DFT results

r²SCAN predicts that LaNiAgGa2 (P4/nmm) has an elastic tensor component C<sub>11</sub> of 136 GPa, an elastic tensor component C<sub>12</sub> of 61.0 GPa, an elastic tensor component C<sub>13</sub> of 81.0 GPa, an elastic tensor component C<sub>33</sub> of 125 GPa, an elastic tensor component C<sub>44</sub> of 45.0 GPa and an elastic tensor component C<sub>66</sub> of 16.6 GPa.